Calculated properties

According to optB88-vdW, the (100) surface of ZrS2 (Pca21) (12.8 Å film) (remark: doubtful: it includes the strain energy of another functional's geometry) has a surface energy γ of 1.17 J m⁻².
At the PET-MAD-S 1.6 (machine-learned potential) level, an AlGaN2(11-20) slab (P3m1) (t_film = 4.7 Å) shows a surface energy γ of 2.24 J m⁻².
According to PBE, the (100) surface of tetragonal WO3 (P4/ncc) (5.3 Å film) (remark: doubtful: it includes the strain energy of another functional's geometry) has a surface energy γ of 0.76 J m⁻².
As measured, ZrC (Fm-3m) has a mean surface energy of 0.9 J/m². At the PBE level, a rock-salt zirconium(IV) carbide(001) slab (t_film = 9.3 Å) (remark: doubtful: it includes the strain energy of another functional's geometry) shows a surface energy γ of 1.59 J m⁻².
According to PET-OMat-S (machine-learned potential), a β′-CuZn(110) slab (t_film = 8.4 Å) has a surface energy γ of 1.10 J m⁻².
According to PBEsol, a (11-20) slab of magnesium tin nitride (MgSnN2) (R3m) (t_film = 6.8 Å) has a surface energy γ of 1.43 J m⁻².
According to r2SCAN, an Al2NP(11-20) slab (R-3m) (t_film = 4.7 Å) (remark: doubtful: it includes the strain energy of another functional's geometry) has a surface energy γ of 1.09 J m⁻².
At the r2SCAN level, the (11-20) surface of Ti2TaW3 (P3m1) (9.0 Å film) shows a surface energy γ of 2.72 J m⁻².
At the MACE-MPA-0 (machine-learned potential) level, an AlInN2(110) slab (P4/mmm) (t_film = 4.4 Å) shows a surface energy γ of 0.60 J m⁻².
According to r2SCAN, a Li2MgZrO4(100) slab (I-4m2) (t_film = 6.3 Å) has a surface energy γ of 1.08 J m⁻².
At the PET-OMat-S (machine-learned potential) level, a B2AlP2As(11-20) slab (P3m1) (t_film = 5.2 Å) shows a surface energy γ of 0.96 J m⁻².
At the r2SCAN level, a HfTaSi(010) slab (Ima2) (t_film = 9.5 Å) (remark: doubtful: it includes the strain energy of another functional's geometry) shows a surface energy γ of 3.19 J m⁻².
According to LDA, a LaAgAl3(100) slab (I4mm) (t_film = 13.1 Å) (remark: doubtful: it includes the strain energy of another functional's geometry) has a surface energy γ of 1.37 J m⁻².
At the PBEsol level, a TaWMoP3(11-20) slab (P3m1) (t_film = 8.1 Å) shows a surface energy γ of 2.72 J m⁻².
At the PBE level, a D022 tantalum trialuminide(100) slab (t_film = 5.8 Å) shows a surface energy γ of 1.99 J m⁻².
According to PBE, the (111) surface of L12 Fe3Pd (Pm-3m) (8.6 Å film) has a surface energy γ of 1.84 J m⁻².
At the vdW-DF-cx level, the (010) surface of FeNiB (Ima2) (7.5 Å film) (remark: doubtful: it includes the strain energy of another functional's geometry) shows a surface energy γ of 3.50 J m⁻².
According to PET-MAD-S 1.6 (machine-learned potential), a HfVGe(001) slab (I4/mmm) (t_film = 7.2 Å) has a surface energy γ of 1.95 J m⁻².
According to PBE, a (11-20) slab of zinc silicon nitride (ZnSiN2) (P3m1) (t_film = 4.6 Å) has a surface energy γ of 1.24 J m⁻².
At the PET-OMat-S (machine-learned potential) level, a NiAs-type chromium(II) telluride(11-20) slab (P6_3/mmc) (t_film = 8.2 Å) shows a surface energy γ of 0.42 J m⁻².
According to LDA, a RhCo(10-11) slab (R-3m) (t_film = 9.0 Å) (remark: doubtful: it includes the strain energy of another functional's geometry) has a surface energy γ of 2.68 J m⁻².
At the PET-OMat-S (machine-learned potential) level, the (101) surface of HfWO4 (P4/mmm) (11.5 Å film) shows a surface energy γ of 1.05 J m⁻².
According to PBEsol, a PdNiGe2(100) slab (Pmn2_1) (t_film = 3.6 Å) (remark: doubtful: it includes the strain energy of another functional's geometry) has a surface energy γ of 1.32 J m⁻².
At the BLYP level, a GaAl2As3(100) slab (I-4m2) (t_film = 8.1 Å) (remark: doubtful: it includes the strain energy of another functional's geometry) shows a surface energy γ of 0.53 J m⁻².